Simulation summary

Q: What does r2SCAN+rVV10 give for Fr2OsBr6 (Fm-3m)?
A: The conduction-band density-of-states effective mass is 11 m₀, the conduction-band effective DOS at 300 K is 9.6e+20 cm⁻³, the energy of the next same-spin conduction band above the lowest conduction band is 0.00 eV, the mh is 17 m₀, the hole density-of-states effective mass is 10 m₀ and the VB effective density of states at 300 K is 8.2e+20 cm⁻³.